Computed values

Formula	Symmetry	Case	Method	Result
PtNiGe2	Pmn21	-0.5% biaxial strain in the (001) plane	DFT-r2SCAN	V/N 15 A^3/atom
NiAs-type aluminum phosphide	#194	+1% biaxial strain in the (0001) plane	DFT (LDA)	V/N 16 A^3/atom
Ti3PtSi4	Pm	-	DFT-PBEsol	cell length a 4.924 Å; unit-cell edge length b 3.716 Å; lattice parameter c 6.330 Å; theoretical density 6.468 g/cm^3; mean NN distance 2.463 Å; interaxial angle β in the conventional cell 91.65 degrees
ScBN2	P-6m2	-	rev-vdW-DF2	DOS within ~0.2 eV of EF 0.457 states/eV per atom; Fermi velocity averaged over the Fermi surface 1.773 10⁵ m/s
TaCrN2	#44	on the lattice of TaNbN2	optB88-vdW	net magnetization 0.2 μB/atom
CSiO4	#82	-	DFT-PBE	hole effective mass mh* harmonically averaged over directions 3.760 m_e
TaWS4	#187	at 1 GPa	PBE+D3(BJ)	V/N 18 A^3/atom
Zn3PbO4	#160	-	DFT (LDA)	hole effective mass mh* harmonically averaged over directions 0.564 m_e